| Crystal | Symmetry | System | lab value | Method | Remark | Result |
|---|---|---|---|---|---|---|
| monoclinic AlB5N3P3 | Cm | - | - | DFT-PBEsol | - | ΔH_f -0.4 eV atom⁻¹ |
| rhombohedral RuGaCl6 | R-3 | - | - | SevenNet-l3i5 (machine-learned potential) | - | mean atomic volume 22 Å3/atom |
| tetragonal Pb3Cd2S5 | I4/mmm | - | - | DFT (r2SCAN) | - | computed smallest direct gap 1.007 eV |
| RuCo3GeSi3 | R3 | -1% biaxial strain in the (0001) plane | - | DFT-PBEsol | - | density of states within about 0.2 eV of the Fermi energy 0.588 states/eV per atom; degree of spin polarisation around E_F -36.94 %; maximum atom-resolved spin moment 0.275 Bohr magnetons; energy relative to the unstrained structure 2.707 meV/atom; mean biaxial stress (tension positive) -3.915 GPa |
| ZnAl2O4 | Cmcm | - | ZnAl2O4 (spinel, Fd-3m): static permittivity = 8.5 (ceramic, microwave frequency) | DFT-PBEsol | - | static dielectric constant κ 16 |
| hexagonal Ba5Ga5Si | P-6m2 | - | - | DFT-PBEsol | - | density of states within about 0.4 eV of the Fermi energy 0.462 states/eV per atom |
| Co2PdNi6 | C2/m | - | - | DFT-PBEsol | - | magnetization M 0.9 μ_B/atom |
| C2H6Br2SSe | P21/c | - | - | DD-r2SCANH | - | computed smallest direct gap 4.255 eV |
| Lu6TaO12 | R-3 | - | - | DFT (r2SCAN) | doubtful: it includes the strain energy of another functional's geometry | ΔH_f -3.7 eV atom⁻¹ |
| orthorhombic NbPtGe | Pnma | - | - | DFT (r2SCAN) | - | elastic Debye temperature θ_D 289.3 K |
| Ga5Al2N7 | Imm2 | Imm2 order with 29% unlike pairs | - | PET-OMAD-S (machine-learned potential) | without LO-TO splitting | ω_max(Γ) 749 cm-1 |
| tetragonal Nb5WCo4 | P4/mmm | - | - | DFT (r2SCAN) | - | lowest zone-center optical phonon frequency (negative if imaginary) 33.14 cm-1 |
| rhombohedral Pb4SnSe2Te3 | R3m | - | - | revTPSS | - | harmonic mean of the directional hole effective masses 0.168 mₑ |
| orthorhombic ZrRhPdPt | Pmmm | - | - | TPSS | - | mean atomic volume 16 Å3/atom |
| tetragonal Ta2CrAg | P4/mmm | - | - | HSE12s | - | computed band-gap energy 0.0 eV |
| C6H8I4Hg2N2 | P-1 | - | - | HSE06+D3(BJ) | doubtful | harmonic mean of the directional hole effective masses 0.996 mₑ |
| tetragonal CaIn2S4 | I422 | - | CaIn2S4 (spinel, Fd-3m): density = 4.198 g/cm³ (X-ray density) | DFT (r2SCAN) | - | lattice parameter a 7.310 Å; lattice parameter c 6.455 Å; density ρ 3.832 g/cm3; mean NN distance 2.573 Å |
| tetragonal BaLaS2Cl | P4/nmm | - | - | revPBE0 | - | computed band-gap energy 1.6 eV |
| rhombohedral PbSb3 | R-3m | - | - | SCAN+rVV10 | - | density of states within about 0.2 eV of the Fermi energy 0.341 states/eV per atom |
| In3Ag2Co2Sb3 | P3m1 | at 4 GPa | - | vdW-DF2 | - | mean atomic volume 24 Å3/atom |
| Cr3Fe | Cmcm | - | - | DFT (r2SCAN) | doubtful: the cells may be in different spin or electronic states, so their differences needn't come from the stated change | density of states within about 0.2 eV of the Fermi energy 0.739 states/eV per atom |
| orthorhombic Nb2Pd | Fmmm | - | - | DFT-PBEsol | - | ΔH_f -0.2 eV atom⁻¹ |
| trigonal Li7Pt2 | P-31m | - | - | DFT (r2SCAN) | - | density of states within about 0.2 eV of the Fermi energy 0.428 states/eV per atom; C11 55.58 GPa; C12 44.49 GPa; C13 14.62 GPa; C33 73.23 GPa; C44 5.22 GPa |
| tetragonal B2PAs | I-42d | under uniaxial strain of +1.6% in the [001] direction | - | hybrid DFT (HSE06) | - | mean atomic volume 13 Å3/atom |